Calculated properties

According to RPBE//rev-vdW-DF2, the reaction Ti(CH3)CpCl2* + H* → TiCpCl2* + CH4* on Al-terminated γ-TiAl(110) (remark: the barrier may be far too high, as the path may not begin at the reactant's lowest pose) has an activation barrier from the separately adsorbed reactants of 1.25 eV.
At the scalar-relativistic r2SCAN level, the silicon–rhodium neutral-atom pair in isolation (lowest state found, a positive value means Rh is the positive end of the dipole) shows a dipole moment (1.8 Å apart) of 0.38 D and a dipole moment (2 Å apart) of 0.60 D.
At the DFT (LDA) level, polar orthorhombic (Pca21) ZrO2 with Ba on 6.25% of the cation sites and compensating vacancies on 3.12% of the O sites (stress-free, one quasi-random Zr30Ba2O62 cell, lowest unconstrained path found for polarization reversal in 32 formula units) (remark: not checked against measurements) shows a switching barrier of 21.4 meV per formula unit.
According to LAK on r2SCAN geometries, a Zn atom (neighbours O at 1.95, 1.95, 1.98 and 2.00 Å; nearest metal Zn at 2.93 Å; 4.25 Å from the defect) at an O vacancy (charge +1; the missing O was bonded to 2 Ga and 2 Zn; nearest metals Ga at 1.6 Å, Zn at 1.9 Å, Zn at 2.4 Å, Ga at 2.4 Å and Zn at 3.5 Å) in amorphous form of InGaZnO4 (remark: a learned potential made the glass; this form is never the stable one in HSE06) has a net s spin on the atom (in its PAW sphere) of 0.002 electrons, a net p spin on the atom (in its PAW sphere) of 0.004 electrons and a net d spin on the atom (in its PAW sphere) of 0.003 electrons.
According to DFT (r2SCAN), SiO2 (P3_121) (α-quartz structure, uniaxial tension along [10-11], all other stress components relaxed) (remark: the indices depend on the axes' setting, which may be turned 180° about c from the usual one) has a volume change (at 1% tensile strain) of 0.7 %, a volume change (at 2.5% tensile strain) of 1.6 %, a volume change (at 5% tensile strain) of 3.4 %, a volume change (at 7.5% tensile strain) of 4.6 %, a volume change (at 8.8% tensile strain) of 4.8 % and a volume change (at 10% tensile strain) of 4.9 %.
According to DFT (r2SCAN), O-deficient site (V_O) with added H close to the a-Al2O3/a-InGaZnO4 interface (distance from interface 1 into the amorphous Al2O3: 0.6 Å) (remark: one site in one model; shallow levels aren't counted; the passivant doesn't stay bonded at the defect; its depth differs with its charge) has a stable charge across the gap of amorphous InGaZnO4 of 3 e.
At the DFT (PBEsol) level, F on the O site of o-Hf0.5Zr0.5O2 sandwiched between TiN(111) electrodes having 5.6 more O per nm² (site coordinated to 3 Ti and 1 Zr, 1.3 Å from the electrode's surface plane at interface 2, 6.3×10¹³ cm⁻²) (remark: one site in one model; not checked against measurements) shows a formation energy at the electrode's Fermi level (against F2 molecules and O2 molecules) of 0.96 eV.
At the DFT (LDA) level, Cd-doped monoclinic HfO2 (P21/c) with Cd on 3.12% of cation sites and charge-compensating vacancies on 1.56% of O sites (cell and ions relaxed to zero stress, single Hf31CdO63 SQS cell) (remark: not checked against measurements) shows a mean optical permittivity of 4.95.
According to RPBE//r2SCAN+rVV10, the reaction SnCl2* + F* + HCl(g) → SnCl3* + HF(g) at a top Sn atom (originally bonded to 6 F) on SnF4(001) (1.65 nm² supercell) (remark: not checked against measurements; a state may be metastable) has a reaction energy of the ligand's uptake of 0.45 eV.
According to r2SCAN+rVV10, benzotriazole adsorbed on fluorinated α-Al2O3(0001), with 15.3 bridging F per nm² (not dissociated, surface concentration 0.73E14 cm-2) has a deformation energy of the surface of 0.01 eV, a deformation energy of the adsorbate of 0.00 eV, an interaction energy of the deformed adsorbate and surface of -0.56 eV and a nonlocal dispersion term of the adsorption energy of -0.39 eV.
According to optB88-vdW//r2SCAN+rVV10, the reaction MoO2Cl2 → MoO2Cl2* (between the inhibitors) at a full inhibitor layer of ethanol (bound by EtOH → C2H5O* + ½ H2; 5.7 per nm²), less one molecule per cell, on Ru(0001) (clean surface) (surface cell area 1.57 nm²) (remark: not checked against measurements; the inhibitors move aside, over an unknown barrier; the top may be a constrained point on the way into the layer) has a transition-state energy (relative to the separated reactants) of -0.82 eV.
According to r2SCAN on HSE06 geometries, a nearest-neighbor B_Si–V_Si pair in zinc-blende SiGe (an ordered alloy, charge 0, spin 1/2, about Cs symmetry, nucleus: Ge with 4 Si at 2.40 to 2.41 Å, 4.0 Å from the atom with the most spin, mean of 2 alike) (remark: the isotropic part lacks core polarization) has an isotropic ⁷³Ge hyperfine coupling a of -10.3 MHz and an axial ⁷³Ge hyperfine coupling b (A∥ = a + 2b) of -2.15 MHz.
According to ωB97X-D3(BJ), gaseous YFCl2⁺ (doublet, cation of: dichlorofluoroyttrium) has a Y-F distance of 1.915 Å, a Y-Cl distance (center to ligand) of 2.505 Å, a Cl-Y-Cl angle of 64 degrees and a Cl-Y-F angle of 116 degrees.
According to hybrid DFT (HSE06), NiCuSb2 (P-3m1) (r2SCAN structure) has a product ρλ of resistivity and mean free path (constant mean free path, along a) of 10.4 ×10⁻¹⁶ Ω m², a product ρλ of resistivity and mean free path (constant mean free path, along c) of 16.7 ×10⁻¹⁶ Ω m² and a product ρλ of resistivity and mean free path (constant mean free path, from the conductivity's mean over directions) of 11.9 ×10⁻¹⁶ Ω m².
At the r2SCAN+rVV10 level, monoclinic (P21/c) HfO2 with La on 12.5% of the cation sites, Ce on 6.25% of the cation sites and compensating vacancies on 3.12% of the O sites (stress-free, one quasi-random Hf26La4Ce2O62 cell) shows an effective coordination number of La of 6.5, a mean bond length of La of 2.397 Å, an effective coordination number of Hf of 6.4, a mean bond length of Hf of 2.123 Å, an effective coordination number of Ce of 6.6 and a mean bond length of Ce of 2.273 Å.
According to DFT (r2SCAN), O_i in Al (Fm-3m) (1 bar O2 atmosphere, in the absence of compound formation) (remark: this method missed its lab check on heats of solution; beyond the dilute limit, so only a formal value) has a log10 of the solubility in O atoms per host atom (100 °C) of 43.3, a log10 of the solubility in O atoms per host atom (400 °C) of 22.0 and a log10 of the solubility in O atoms per host atom (800 °C) of 12.2.